formula, symmetry, case, functional, result
GaGeTe, R-3m, -, "an optimally tuned hybrid (PBE-based, with a spin-orbit correction)", computed energy difference ΔEg between the smallest direct and fundamental band gaps using the optimally tuned (OT) hybrid 0.00 eV
Ti2Cr2C3, C2/m, neutral carbon-site vacancy, DFT (r2SCAN), change in total cell magnetization due to one vacancy 1.18 μB
Na2BiSbO6, P21/c, -, DFT (r2SCAN), computed direct band gap 1.24 eV
AlPS4, P-42c, -, hybrid DFT (HSE06), formation energy from the elements -0.69 eV atom⁻¹